First-principles data

With r2SCAN, we obtain for SrCaMnP2 (space group #9) a theoretical density of 3.42 g cm⁻³, an energy relative to competing phases of 95 meV per atom and a cohesive energy of 3.85 eV per atom.